Calculated properties

Crystal, Symmetry, Theory, Volume at 300 K with vibrations by r2SCAN+U [Å³ per atom]
Mo2O3, R-3c, "r2SCAN+U, at 300 K with vibrations", 12.12